HISS run on near-interfacial V_O in an amorphous Al2O3/SiO2 bilayer, both layers amorphous, depth in a-SiO2 = 0.5 Å, relative to interface 1 (remark: one site in one model; a lower state of another sort isn't counted; the same calculation in HSE06 missed its lab check) finished: transition level above valence band of amorphous Al2O3 (+2/0) = 2.76 eV